DFT results

At the r²SCAN+rVV10 level, the reaction Zr(CH3CN)2* + 4 F* → Zr vacancy + ZrF4(CH3CN)2(g) at a top Zr atom (originally bonded to 6 F; already out on the surface, 6.4 Å from its lattice site) on fluorinated monoclinic ZrO2(-111), with 18.0 F per nm² (in a rebuilt form of the surface, 1.33 nm² cell) (remark: not checked against measurements; a state may be metastable; includes a rearrangement of the surface; the surface has many rebuilt forms, and lower ones may exist; the surface is metastable, as it has a lower form) shows a desorption energy of the etch product of 4.19 eV.